Simulation summary

zinc blende ZnS, diffusion of interstitial aluminum, q = +3 by CCSD(T) embedded in RPA+ (remark: In r2SCAN a form with the displaced host atom further from the guest, or the host further rearranged, lies up to 0.3 eV below the lowest compact form; this method missed its lab check) → three-dimensional diffusion barrier 1.80 eV
rutile CrO2 in P42/mnm, (100) surface, ending in O over Cr by r²SCAN → azimuthally averaged tensile surface stress 2.0 N/m
ZB gallium(III) arsenide, Hᵢ-O_As by r²SCAN → binding energy of the complex (> 0 is attractive) for O_As⁺ + Hᵢ⁺ ⇌ (O_As–Hᵢ)²⁺ 0.74 eV, binding energy of the complex (> 0 is attractive) for O_As⁺ + Hᵢ⁻ ⇌ (O_As–Hᵢ)⁰ 1.94 eV
cesium tellurate (010) surface in Pnma, O-terminated, with Cs₂TeO₂ beneath by r²SCAN → theoretical Eg(surface) 3.41 eV